crystal & symmetry & method & result & experimental value \\
\hline
LiMn2F6 & C2/c & r2SCAN meta-GGA & density 3.80 g/cm³; energy above competing phases 7 meV/atom; cohesive energy 4.43 eV/atom & - \\
FeCl₃ (iron(III) chloride) & R-3c & r2SCAN+U+rVV10 & density 3.19 g/cm³ & FeCl3 (R-3): density 2.898 g/cm³ (298 K) \\
Tl6ThI10 & P-1 & r2SCAN+rVV10 & density 6.38 g/cm³; cohesive energy 2.96 eV/atom & - \\
MoNi₄Pd₄ & I4/mmm & DFT (PBE) & density 10.42 g/cm³; cohesive energy 4.46 eV/atom; states at Fermi level 1.14 per eV per atom & - \\
Hf3Rh2C2 & I4/mmm & r2SCAN meta-GGA & density 12.83 g/cm³; energy above competing phases 31 meV/atom; cohesive energy 7.43 eV/atom; states at Fermi level 0.19 per eV per atom & - \\
Cs2AgBiCl6 double perovskite & Fm-3m & r2SCAN+rVV10 & density 4.29 g/cm³; energy above competing phases -18 meV/atom; cohesive energy 3.16 eV/atom & - \\
LaMn₂Ge₂ & I4/mmm & r2SCAN+rVV10 & density 6.71 g/cm³; energy above competing phases -131 meV/atom; cohesive energy 4.52 eV/atom; states at Fermi level 0.38 per eV per atom & - \\
Rb₅I₃BrCl & R3m & r2SCAN+rVV10 & density 3.50 g/cm³; energy above competing phases 10 meV/atom; cohesive energy 3.00 eV/atom & - \\
LiThRhPb & F-43m & r2SCAN meta-GGA & density 11.11 g/cm³; energy above competing phases 90 meV/atom; cohesive energy 4.55 eV/atom & - \\
CoPd & P4/mmm & r2SCAN meta-GGA & density 10.46 g/cm³; energy above competing phases 78 meV/atom; cohesive energy 4.35 eV/atom; states at Fermi level 0.71 per eV per atom & - \\
HfPdSb & Pnma & DFT (PBE) & density 11.44 g/cm³; energy above competing phases 66 meV/atom; cohesive energy 4.85 eV/atom; states at Fermi level 0.36 per eV per atom & - \\
LiZr₂Cu₄ & R-3m & r2SCAN meta-GGA & density 6.89 g/cm³; cohesive energy 4.15 eV/atom; states at Fermi level 0.755 per eV per atom & - \\
Zr₂Cu₄Zn & R-3m & r2SCAN meta-GGA & density 7.84 g/cm³; energy above competing phases 50 meV/atom; cohesive energy 4.23 eV/atom; states at Fermi level 0.66 per eV per atom & - \\
Mo9H11 & R-3m & r2SCAN meta-GGA & density 8.83 g/cm³; energy above competing phases 9 meV/atom; cohesive energy 3.81 eV/atom; states at Fermi level 0.29 per eV per atom & - \\
BiTaSe₃ & Pma2 & DFT (PBE) & density 8.26 g/cm³; energy above competing phases 58 meV/atom; cohesive energy 4.27 eV/atom; states at Fermi level 0.54 per eV per atom & - \\
CsLi₃Hg₂S₄ & I-4m2 & r2SCAN meta-GGA & density 4.91 g/cm³; energy above competing phases 38 meV/atom; cohesive energy 2.81 eV/atom & - \\
K₂NaNbO₂(O₂)₂ & P2₁ & r2SCAN meta-GGA & density 3.10 g/cm³; energy above competing phases 110 meV/atom; cohesive energy 4.47 eV/atom & - \\
Tl₂O (thallous oxide) & P-3m1 & r2SCAN+rVV10 & density 10.32 g/cm³; energy above competing phases -84 meV/atom; cohesive energy 3.20 eV/atom & Tl2O (R-3m): cohesive energy 2.69 eV per atom (heats of formation); Tl2O (rhombohedral, R-3m): density 10.36 g/cm³ \\
Cu₂AlBS₄ & I-42m & r2SCAN+rVV10 & density 3.81 g/cm³; energy above competing phases 48 meV/atom; cohesive energy 4.50 eV/atom & - \\
BeGa₂SnAs₄ & I-4 & r2SCAN meta-GGA & density 5.22 g/cm³; energy above competing phases 2 meV/atom; cohesive energy 3.38 eV/atom & - \\
LiFe2SbO6 & Fdd2 & r2SCAN+U & density 5.16 g/cm³; energy above competing phases 145 meV/atom & - \\
Tl₂AgSbSe₃ & P2₁3 & r2SCAN+rVV10 & density 6.96 g/cm³; energy above competing phases 57 meV/atom; cohesive energy 2.98 eV/atom & - \\
LiAlSiO4 & I-4 & r2SCAN meta-GGA & density 2.62 g/cm³ & LiAlSiO4 (eucryptite): density 2.67 g/cm³ (specific gravity) \\
W2CCl2 & P-3m1 & r2SCAN+rVV10 & density 9.01 g/cm³; energy above competing phases 309 meV/atom; cohesive energy 5.77 eV/atom & - \\
SrBeS₂ & I-42d & DFT (PBE) & density 3.27 g/cm³; energy above competing phases 157 meV/atom; cohesive energy 4.33 eV/atom & - \\
LaMg₃ & Fm-3m & r2SCAN meta-GGA & density 3.35 g/cm³; energy above competing phases -22 meV/atom; states at Fermi level 0.50 per eV per atom & - \\
B₄C (boron carbide) & R-3m & r2SCAN+rVV10 & density 1.12 g/cm³; cohesive energy 5.46 eV/atom; states at Fermi level 0.211 per eV per atom & B4C (boron carbide type, R-3m): density 2.52 g/cm³; B4C (rhombohedral, R-3m): cohesive energy 6.36 eV per atom (atomization energy from thermochemical data at 298 K) \\
LaCd₂O₂(AsO₄) & Cmc2₁ & r2SCAN meta-GGA & density 6.20 g/cm³; energy above competing phases 81 meV/atom; cohesive energy 4.58 eV/atom & - \\
InPS₄ & I-4 & r2SCAN+rVV10 & density 3.16 g/cm³; energy above competing phases 1 meV/atom; cohesive energy 3.57 eV/atom & density 3.177 g/cm³ (tetragonal, calculated from X-ray cell) \\
MgBeF₄ & P6₂22 & r2SCAN meta-GGA & density 2.59 g/cm³; energy above competing phases 105 meV/atom; cohesive energy 5.07 eV/atom & - \\
S₂O₇I₃Cl₃ & P1 & r2SCAN+D4 & density 3.05 g/cm³; energy above competing phases 17 meV/atom & - \\
Na₂CdSe₂ & Cc & r2SCAN+rVV10 & density 4.09 g/cm³; energy above competing phases 28 meV/atom; cohesive energy 2.84 eV/atom & - \\